DFT results

Bi4As2Se3S (Cm) | PBEsol+SOC (remark: doubtful: it includes the strain energy of another functional's geometry) | heat of formation -0.17 eV per atom
Mg6Ga3SiGe2 (C2) | HSE06 | heat of formation -0.15 eV per atom